DFT results

## Na2BeSnS4 (I-4)
r²SCAN results
formation energy per atom: -1.05 eV atom⁻¹